Simulation summary

According to DD-RSH-CAM, N_Te in ZnTe in F4̄3m has a distance from the N atom to its nearest neighbour, Zn (charge -1) of 1.99 Å and a displacement of the N atom from the lattice site (charge -1) of 0.00 Å.